bare TiN(100), reaction [C4H9S]* + Ru(C6H6)(chd) → [C4H9S]Ru(C6H6)* + chd (Ru(C6H6)(chd) = (benzene)(1,3-cyclohexadiene)ruthenium) at a full inhibitor layer of butanethiol (bound by BuSH → C4H9S* + ½ H2; 5.6 per nm²), 1.78 nm² cell, gas at 10 Pa / transition-state theory on rev-vdW-DF2//r2SCAN+rVV10 (remark: not checked against measurements; from a constrained structure, not a true saddle; its electronic state is in doubt; the reference layer relaxed to a lower form; with estimated vibrations) / Arrhenius activation energy referenced to the adsorbed state at 250 °C: 5.91 eV / log10 of the surface reaction rate constant relative to the adsorbed state, k in s⁻¹, T = 250 °C: -43.9 / log10 of the reactive sticking probability at 250 °C: -59.0
model of the native oxide film on cobalt, wurtzite CoO(0001) with bridging OH at a surface density of 5.7 nm⁻², reaction OH* + BuSH → SBu* + H2O (BuSH = butanethiol), 1.40 nm² periodic slab, gas held at 10 Pa / transition-state theory on rev-vdW-DF2//r2SCAN+rVV10 (remark: this method missed its lab check on sticking probabilities; includes a rearrangement of the surface; this method nearly closes the oxide's gap) / Arrhenius activation energy referenced to the adsorbed state at 250 °C: 0.14 eV / log10 of the surface reaction rate constant relative to the adsorbed state, k in s⁻¹, T = 250 °C: 11.2
clean Mo(110) surface, reaction MoO2Cl2 → MoO2Cl* + Cl* at a full inhibitor layer of 3-hexyne (bound by hexyne → C6H9* + ½ H2; 3.3 per nm²), less one molecule per cell,, 1.54 nm² periodic slab, gas held at 10 Pa / transition-state theory on optB88-vdW//r2SCAN+rVV10 (remark: not checked against measurements; an unconfirmed saddle; with estimated vibrations) / Arrhenius activation energy referenced to the adsorbed state at 400 °C: 0.55 eV / log10 of the surface reaction rate constant relative to the adsorbed state, k in s⁻¹, T = 400 °C: 9.1 / log10 of the one-way (forward) rate per site in s⁻¹ at 400 °C, with no reverse reaction: 4.2
clean W(110) surface, reaction Hf(OtBu)4 → C16H35HfO4* + H* (by C-H scission; Hf(OtBu)4 = tetrakis(tert-butoxo)hafnium) at a full inhibitor layer of (dimethylamino)trimethylsilane (bound by SiMe3(NMe2) → SiC5H14N* + ½ H2; 2.0 per nm²), 1.48 nm² periodic slab, gas held at 10 Pa / transition-state theory on optB88-vdW//r2SCAN+rVV10 (remark: not checked against measurements; with estimated vibrations) / Arrhenius activation energy referenced to the adsorbed state at 250 °C: 1.71 eV / log10 of the surface reaction rate constant relative to the adsorbed state, k in s⁻¹, T = 250 °C: -6.7 / common logarithm of the rate coefficient for the reverse process (per second) at 250 °C: 3.1 / log10 of the reactive sticking probability at 250 °C: -18.2
a-HfO$_2$ with 6.7 F/nm², reaction F* + BuSH → SBu* + HF (BuSH = butanethiol), 1.19 nm² periodic slab, gas held at 10 Pa / transition-state theory on HSE06-D3(BJ)//r2SCAN+rVV10 (remark: r2SCAN+rVV10 missed its lab check on sticking probabilities; includes a rearrangement of the surface; one patch of a glass that a learned potential made; the slab has a lower form) / Arrhenius activation energy referenced to the adsorbed state at 250 °C: 1.41 eV / log10 of the surface reaction rate constant relative to the adsorbed state, k in s⁻¹, T = 250 °C: -0.9
a-Si$_3$N$_4$ with 4.3 NH$_2$/nm² and 4.3 NH/nm², reaction [C2HN3]H* + RuO4 → [C2HN3]ORuO2(OH)* at a full inhibitor layer of 1,2,4-triazole (bound by triazole + NH2* → C2H2N3* + NH3; 3.4 per nm²), less one molecule per cell,, 1.16 nm² periodic slab, gas held at 10 Pa / transition-state theory on r2SCAN+rVV10 (remark: not checked against measurements; its edge-sharing tetrahedra may be unusually reactive; one patch of a glass that a learned potential made; the slab has a lower form; with estimated vibrations) / Arrhenius activation energy referenced to the adsorbed state at 250 °C: 1.06 eV / lg(A/s⁻¹) for the forward reaction of the adsorbed reactant, T = 250 °C: 11.9 / log10 of the surface reaction rate constant relative to the adsorbed state, k in s⁻¹, T = 250 °C: 1.7 / common logarithm of the rate coefficient for the reverse process (per second) at 250 °C: -7.1 / log10 of the reactive sticking probability at 250 °C: -8.7
amorphous SiO$_2$ (4.1 OH per nm²) with Mo(NtBu)2(NMe2)2 chemisorbed at a surface O-H site as O-Mo(NtBu)2(NMe2)* after loss of one dimethylamine molecule, reaction Mo(NtBu)2(NMe2)* + H2 → MoH(NtBu)2* + HNMe2, 1.45 nm² periodic slab, gas held at 10 Pa / transition-state theory on optB88-vdW//r2SCAN+rVV10 (remark: not checked against measurements; one patch of a glass that a learned potential made; the slab has a lower form) / Arrhenius activation energy referenced to the adsorbed state at 250 °C: 1.28 eV / log10 of the surface reaction rate constant relative to the adsorbed state, k in s⁻¹, T = 250 °C: -2.1 / common logarithm of the rate coefficient for the reverse process (per second) at 250 °C: 2.2 / −k$_B$ d ln k$_{des}$/d(1/T) of the gaseous product at 250 °C: 0.91 eV / log10[k$_{des}$(product) (s⁻¹)] at 250 °C: 8.7 / log10 of the reactive sticking probability at 250 °C: -14.5
clean Cu(111) surface, reaction HfCp(OMe)3 → Hf(OMe)3* + C5H5* (HfCp(OMe)3 = (cyclopentadienyl)trimethoxohafnium), 0.88 nm² periodic slab, gas held at 10 Pa / transition-state theory on rev-vdW-DF2//r2SCAN+rVV10 (remark: this method missed its lab check on sticking probabilities; crowded by its periodic images; with estimated vibrations) / Arrhenius activation energy referenced to the adsorbed state at 250 °C: 0.74 eV / log10 of the surface reaction rate constant relative to the adsorbed state, k in s⁻¹, T = 250 °C: 5.4 / common logarithm of the rate coefficient for the reverse process (per second) at 250 °C: 2.4 / log10 of the one-way (forward) rate per site in s⁻¹ at 250 °C, with no reverse reaction: -3.5
(0001) face of 4H-SiC with a single OH on every outermost silicon, reaction Mo(CO)6 → Mo(CO)5* + CO, 0.98 nm² periodic slab, gas held at 10 Pa / transition-state theory on ωB97M-V//r2SCAN+rVV10 (remark: r2SCAN+rVV10 missed its lab check on sticking probabilities; on the hexagonally stacked one of this polytype's two terraces) / Arrhenius activation energy referenced to the adsorbed state at 250 °C: 1.35 eV / log10 of the surface reaction rate constant relative to the adsorbed state, k in s⁻¹, T = 250 °C: 0.3 / common logarithm of the rate coefficient for the reverse process (per second) at 250 °C: 6.1 / log10 of the reactive sticking probability at 250 °C: -13.2
amorphous Al$_2$O$_3$ with 7.2 OH/nm², reaction O-H* + Hf(NMe2)4 → O-Hf(NMe2)3* + HNMe2 (Hf(NMe2)4 = tetrakis(dimethylamido)hafnium) at a full inhibitor layer of (dimethylamino)trimethylsilane (bound by SiMe3(NMe2) + H* → SiC3H9* + C2H7N; 2.7 per nm²), 1.11 nm² periodic slab, gas held at 10 Pa / transition-state theory on r2SCAN+rVV10 (remark: not checked against measurements; one patch of a glass that a learned potential made; the slab has a lower form; with estimated vibrations) / Arrhenius activation energy referenced to the adsorbed state at 250 °C: 1.95 eV / lg(A/s⁻¹) for the forward reaction of the adsorbed reactant, T = 250 °C: 9.9 / log10 of the surface reaction rate constant relative to the adsorbed state, k in s⁻¹, T = 250 °C: -8.8 / common logarithm of the rate coefficient for the reverse process (per second) at 250 °C: 8.4 / log10 of the reactive sticking probability at 250 °C: -21.3
amorphous WO3 with 4.1 OH per nm² (a model of tungsten's native oxide), reaction O-H* + MoCl5 → O-MoCl4* + HCl at a full inhibitor layer of (dimethylamino)trimethylsilane (bound by SiMe3(NMe2) + H* → SiC3H9* + C2H7N; 2.7 per nm²), less one molecule per cell,, 1.46 nm² cell, gas at 10 Pa / transition-state theory on rev-vdW-DF2//r2SCAN+rVV10 (remark: not checked against measurements; from a constrained structure, not a true saddle; may be too low, as electrons probably enter the slab's coarsely sampled conduction band; one patch of a glass that a learned potential made; with estimated vibrations) / Arrhenius activation energy referenced to the adsorbed state at 400 °C: 1.49 eV / log10 of the surface reaction rate constant relative to the adsorbed state, k in s⁻¹, T = 400 °C: 2.1 / log10 of the reactive sticking probability at 400 °C: -10.6
bare Ru(0001), reaction HfCl4 → HfCl3* + Cl* at a full inhibitor layer of trimethoxy(propyl)silane (bound by Si(nPr)(OMe)3 → SiC6H15O3* + ½ H2; 1.9 per nm²), less one molecule per cell,, 1.57 nm² cell, gas at 10 Pa / transition-state theory on rev-vdW-DF2//r2SCAN+rVV10 (remark: not checked against measurements; with estimated vibrations) / Arrhenius activation energy referenced to the adsorbed state at 250 °C: 0.34 eV / log10 of the surface reaction rate constant relative to the adsorbed state, k in s⁻¹, T = 250 °C: 9.8 / common logarithm of the rate coefficient for the reverse process (per second) at 250 °C: 12.0 / log10 of the one-way (forward) rate per site in s⁻¹ at 250 °C, with no reverse reaction: 4.1